Simulation summary

Calculations on ScHf3Ni12 (space group P4/mmm) with DFT-r2SCAN yield an average Bader volume of Sc of 9.3 Å^3, an average Bader volume of Hf of 11.9 Å^3 and an average Bader volume of Ni of 12.9 Å^3.